Computed values

SiCl<sub>3</sub>F surface species on a TaSi<sub>2</sub>(10-12) slab with silicon termination | rev-vdW-DF2 | F–Si bond distance in the adsorbate: 1.59 Å | Si–Cl bond distance in the adsorbate: 2.03 Å
am-InGaZnO<sub>4</sub>, In atom (neighbours O at 2.07, 2.14, 2.20, 2.24, 2.40 and 2.51 Å; H at 2.13 Å; nearest metal In at 3.21 Å; 2.13 Å from the defect) at interstitial H (charge 0; as H on metal; nearest metals Zn at 1.7 Å, In at 2.1 Å, In at 2.7 Å, In at 3.1 Å and Ga at 3.3 Å) | HSE06 on r2SCAN geometries (remark: a learned potential made the glass; the structure isn't a minimum in HSE06; this method's Ga and In couplings were 30 to 70% too small in two measured radicals; the isotropic part lacks core polarization; this form is never the stable one in HSE06) | Fermi contact term for ¹¹⁵In: -206 MHz | A<sub>min</sub>(¹¹⁵In) (hyperfine principal value of smallest magnitude): -180 MHz | principal hyperfine parameter A<sub>ii</sub> of ¹¹⁵In (second largest in magnitude): -218 MHz | principal value of A(¹¹⁵In) with the largest magnitude: -222 MHz
Hg<sub>3</sub>Zr [Pm-3m], after r2SCAN structural relaxation | LAK (remark: the lattice has imaginary phonons at 295 K in one or more functionals) | specific Sharvin conductance, (001) plane: 0.627 ×10¹⁵ S/m² | specific Sharvin conductance, (110) plane: 0.671 ×10¹⁵ S/m² | specific Sharvin conductance, (111) plane: 0.683 ×10¹⁵ S/m²
β-Si3N4(10-10) with 4.5 NH2 and 4.5 NH per nm², band of the rock of NH2 bonded to Si (6 modes per cell), 1.3 nm² cell | HSE06-D3(BJ) (remark: not checked against measurements) | IR intensity per cell from the dynamic dipole normal to the surface: 2.8 km/mol
moly disilicide [I4/mmm], Fe<sub>Si</sub> defect | RPBE | μ_Fe of the defect atom (local, > 0 if aligned with the cell moment): 2.95 μB
F on O's site in amorphous In-Ga-Zn oxide (In:Ga:Zn = 1:1:2), at an O site originally bonded to Zn at 1.94 Å, Zn at 2.00 Å, In at 2.12 Å, Ga at 2.14 Å, Fermi level at the conduction band minimum, against ½F2 and ½O2 | DD-PBE0 (remark: a learned potential made the glass; not checked against measurements; one site in one model) | formation energy at charge -1: 0.23 eV
zinc-blende carborundum, Er dopant on a C site, charge state +3, Er relaxed off-center, resembling an interstitial–vacancy pair | PBEsol (partly with r2SCAN force constants) + T-matrix (remark: not checked against measurements; the defect's scattering is probably a little low; a weak resonance can come from the cell's size; from a small supercell, whose images affect the defect strongly) | resonance frequency for phonon scattering: 2.2 THz
initially clean Cu(111) after adsorption of 6.1 I atoms per nm², cell area 0.66 nm² | r2SCAN+rVV10 (remark: from a provisional projection) | mean I-Cu ICOHP (added I bonded to 3 Cu, in an hcp hollow): -1.16 eV | mean I-Cu bond order ICOBI (added I bonded to 3 Cu, in an hcp hollow): 0.19